Simulation summary

an extra Mg atom in amorphous SiO2 of low density (charge 0, mean over cells' lowest sites) was studied in DD-PBE0 on r2SCAN geometries (remark: not checked against measurements; the glass is a bond-switching model), where its solution energy (against a free Mg atom) equals -0.81 eV.

Within PBEsol on r2SCAN geometries, Zr at the Ti position in titanium trialuminide in I4/mmm, no. 139 (rich limits set by the pure elements or spontaneous vacancies, ignoring other compounds) (remark: not checked against measurements) is found to have a solution energy (Ti-rich, Zr from bulk Zr) of -0.12 eV and a solution energy (Al-rich, Zr from bulk Zr) of -1.74 eV.

Within PBEsol on r2SCAN geometries, Ru on N's site in VN in P-6m2 (remark: not checked against measurements) is found to have a solution energy (against bulk Ru and N2) of 10.00 eV.

an extra Al atom in FSG dielectric (SiOF) (7% F) (charge 0, mean over cells' lowest sites) was studied in DD-PBE0 on r2SCAN geometries (remark: not checked against measurements; the glass is a bond-switching model), where its solution energy (against a free Al atom) equals -1.11 eV.

an extra Ru atom in amorphous HfAl2O5 (charge 0, mean over cells' lowest sites) was studied in HSE06 on r2SCAN geometries (remark: not checked against measurements; a learned potential made the glass; the glass settled further in some cells), where its solution energy (against a free Ru atom) equals -2.00 eV.

Within RPBE on r2SCAN geometries, Mo on Ta's site in TaC in Fm-3m (rich limits set by the pure elements or spontaneous vacancies, ignoring other compounds) (remark: not checked against measurements) is found to have a solution energy (Ta-rich, Mo from bulk Mo) of 0.61 eV and a solution energy (C-rich, Mo from bulk Mo) of 0.20 eV.

an extra Mo atom in amorphous silicon oxycarbide with 9% C and no H (charge 0, mean over cells' lowest sites) was studied in r2SCAN (remark: not checked against measurements; the glass is a bond-switching model), where its solution energy (against bulk Mo) equals 3.51 eV and its solution energy (against a free Mo atom) equals -2.10 eV.

Na at the Al position in copper dialuminide in I4/mcm, no. 140 (rich limits set by the pure elements or spontaneous vacancies, ignoring other compounds) was studied in RPBE on r2SCAN geometries (remark: not checked against measurements), where its solution energy (Cu-rich, Na from bulk Na) equals 0.86 eV and its solution energy (Al-rich, Na from bulk Na) equals 1.09 eV.

Within optB86b-vdW on r2SCAN geometries, Pd at the Al position in scandium trialuminide in Pm-3m, no. 221 (remark: not checked against measurements) is found to have a solution energy (against bulk Pd and bulk Al) of -1.20 eV.

One N atom captured by the Si monovacancy in iridium monosilicide in Pnma, no. 62 (N next to 4 Ir, host Ir displaced off the lattice sites, including the vacancy's formation, N taken from N2 gas, removed Si referred to the pure element) was studied in PBEsol on rescaled r2SCAN geometries (remark: not checked against measurements), where its solution energy (without zero-point energy) equals 4.14 eV and its solution energy (with zero-point energy from r2SCAN) equals 4.17 eV.

Within r2SCAN, a F interstitial defect in ruthenium monosilicide in Pm-3m, no. 221 (most stable site, F next to 1 Si, host Si displaced off the lattice sites, F taken from HF with release of H2) (remark: not checked against measurements) is found to have a solution energy (without zero-point energy) of 5.14 eV and a solution energy (with zero-point energy) of 5.11 eV.

Within DD-PBE0 on r2SCAN geometries, the Li interstitial defect in hydrogenated a-C with 36 at.% H (charge +1, Fermi level at mid-gap, mean over cells' lowest sites) (remark: not checked against measurements; the glass is a bond-switching model) is found to have a solution energy (against a free Li atom) of -1.49 eV.

One F atom captured by the Au monovacancy in purple plague in Fm-3m, no. 225 (F next to 2 Al, including the vacancy's formation, F taken from F2 gas, removed Au referred to the pure element) was studied in PBEsol on rescaled r2SCAN geometries (remark: not checked against measurements), where its solution energy (without zero-point energy) equals -0.59 eV and its solution energy (with zero-point energy from r2SCAN) equals -0.57 eV.

Co at the Ti position in titanium nitride in Fm-3m, no. 225 was studied in PBEsol on r2SCAN geometries (remark: not checked against measurements), where its solution energy (against bulk Co and bulk Ti) equals 4.41 eV.

Within PBEsol on r2SCAN geometries, W on Hf's site in Hf in P63/mmc (remark: not checked against measurements) is found to have a solution energy (against bulk W) of 1.34 eV.

Pd at the Si position in nickel monosilicide in Pnma, no. 62 was studied in r2SCAN (remark: not checked against measurements; may not be converged with the cell's size), where its solution energy (against bulk Pd and bulk Si) equals 1.18 eV.